First-principles data

According to r2SCAN meta-GGA, the (110) facet of GaCu2Mn (Fm-3m, #225) (8.3 Å slab) has a density of states within about 0.2 eV of the Fermi level of 0.378 states/eV per atom and a largest spin moment on one atom of 4.166 μB.
At the HSE06 hybrid DFT level, the (101) surface of Ti2Co2Pd (P4/mbm) (5.3 Å film) shows a density of states within about 0.2 eV of the Fermi level of 0.463 states/eV per atom.